Mg2ScAu2Ga2 [R-3m, no. 166] by HSE06 (remark: doubtful: it includes the strain energy of another functional's geometry) => formation energy from the elements -0.57 eV/atom
C10H4Br4N2 [Cc, no. 9], at 6 GPa by rVV10 (remark: doubtful: the cell isn't fully relaxed; without LO-TO splitting) => highest phonon wavenumber at q = 0 (without LO–TO splitting) 3202 cm⁻¹
Ti2MnPt2CuIn2 [P-4m2] by r2SCAN (remark: doubtful: the run may have ended in a false, metastable or unconverged electronic or spin state) => lowest zone-centre optic mode frequency (negative when imaginary) -382.5 cm⁻¹
TaNbNi2Si2 [Pmn21, no. 31], at 16 GPa by HISS => near-Fermi-level density of states (DOS, window half-width ≈ 0.4 eV) 0.342 states/eV per atom